K2BaSnTe4 in I-42m by HSE06 => calculated minimum vertical gap between the valence and conduction bands 1.57 eV, calculated band gap with SOC 1.48 eV, calculated minimum direct band gap with spin-orbit coupling 1.52 eV
C30H22 in P-1 by r2SCAN+rVV10 => calculated minimum vertical gap between the valence and conduction bands 3.26 eV
RbSrHgCl5 in C2/c by r2SCAN+rVV10 => calculated minimum vertical gap between the valence and conduction bands 3.50 eV, calculated band gap with SOC 3.48 eV
Na3Mn2CrS6 in C2/m by HSE06 => calculated minimum vertical gap between the valence and conduction bands 1.08 eV